Simulation summary

1. tetragonal Sn₂Ca₅Ge₂Te₃ (P4/mmm, No. 123), (110) face: DFT (r2SCAN) work function φ 3.91 eV
2. hexagonal Zn₃Mn (P6₃/mmc, No. 194), (112̄0) face: DFT (r2SCAN) work function φ 4.40 eV
3. hexagonal Ta₄C₃P (P6₃/mmc, No. 194), (101̄0) face: r2SCAN+rVV10 work function φ 4.03 eV
4. tetragonal Pd₂Mg₂Sr (I4/mmm, No. 139), (103) face: DFT (r2SCAN) work function φ 3.35 eV
5. Mo2Tc (I4/mmm), (110) surface: r2SCAN+rVV10 work function φ 4.78 eV
6. tetragonal Sc₆PtN₄ (I4/mmm, No. 139), (114) face: DFT (r2SCAN) work function φ 2.67 eV
7. tetragonal GaCoMg₂Ge₂ (P4̄m2, No. 115), (100) face, without spin polarization: DFT (r2SCAN) work function φ 4.01 eV
8. trigonal Be₂Ti₂C₃ (P3̄m1, No. 164), (011̄7) face: DFT (r2SCAN) work function φ 4.46 eV
9. tetragonal Al₄Ag₈La (I4/mmm, No. 139), (001) face: DFT (r2SCAN) work function φ 4.06 eV
10. cubic Nb₃Bi₂Te₅ (I4̄3m, No. 217), (100) face: r2SCAN+rVV10 work function φ 4.58 eV
11. rhombohedral Nb₂CN (R3̄m, No. 166), (101̄7) face: DFT (r2SCAN) work function φ 3.63 eV
12. rhombohedral Zn₉Cu₆Mg₂Ca₂ (R3̄m, No. 166), (101̄0) face: DFT (r2SCAN) work function φ 3.88 eV
13. orthorhombic Pt₂Ta (Cmcm, No. 63), (001) face: DFT (r2SCAN) work function φ 4.96 eV
14. Fe3Pd (Fm-3m), (210) surface: DFT (r2SCAN) work function φ 4.15 eV
15. tetragonal SnZnOs₄Ta₂ (P4/mmm, No. 123), (112) face: DFT (r2SCAN) work function φ 4.63 eV
16. orthorhombic Mo₃Ta (Immm, No. 71), (010) face: DFT (r2SCAN) work function φ 4.57 eV